Calculated properties

Crystal  Space group  Theory  Result
VZnAl₂  P4/mmm  r²SCAN  unscreened Drude plasma frequency ħω_p 3.71 eV; lowest bulk plasmon energy 16.43 eV; total solar absorptance of an opaque surface 47 %; fraction of daylight transmitted by a 10-nm-thick film 25 %; ⟨ε2^inter⟩ (800–2500 nm) 28
Y₁₁Ru₄In₉  Cmmm  r²SCAN  ρλ along the worst axis 87.6 ×10⁻¹⁶ Ω m²
CrRh₃  Pm-3m  r²SCAN  maximum spin moment within an atomic sphere 2.85 Bohr magnetons
ScH₂Cl₃  P6₃/mmc  r2SCAN+rVV10  atomic volume 22.4 Å^3/atom
HfCrZn₄  F-43m  r²SCAN  ε1 at 633 nm 11; imaginary part of the relative permittivity at 633 nm 28
MgSnSi₄O₁₀  P4/ncc  r²SCAN  average partial charge on magnesium by Bader partitioning 1.78 e; average partial charge on tin by Bader partitioning 1.47 e; average partial charge on silicon by Bader partitioning 3.35 e; average partial charge on oxygen by Bader partitioning -1.67 e
Zn6Ga5Al  C2/m  r²SCAN  imaginary part of the interband dielectric function at 0.5 eV 72; imaginary part of the interband dielectric function at 0.75 eV 36; imaginary part of the interband dielectric function at 1 eV 29; imaginary part of the interband dielectric function at 1.25 eV 29; imaginary part of the interband dielectric function at 1.5 eV 30; imaginary part of the interband dielectric function at 2 eV 34
Cu₅Zn₇In  Imm2  r²SCAN  Fermi-level density of states 0.16 per eV per atom
PtCu₅Au₄  P4/mmm  r²SCAN  ε1 at 633 nm -9.4; imaginary part of the relative permittivity at 633 nm 12
Yb2SnGe2  P4/mbm  r²SCAN  EFG tensor eigenvalue Vzz for Sn -19.1 ×10²¹ V/m²; asymmetry parameter η of the Sn EFG tensor 0.00; EFG tensor eigenvalue Vzz for Ge -11.9 ×10²¹ V/m²; asymmetry parameter η of the Ge EFG tensor 0.14; absolute value of eQV_zz/h at the germanium nucleus 56.6 MHz; highest pure quadrupole resonance frequency of germanium 9.42 MHz
Ba₂LuAg₅S₆  C2/m  r²SCAN  CBM effective mass 0.52 m_0
Y₃Pt₂Ga₉  Immm  r²SCAN  formation energy -0.76 eV/atom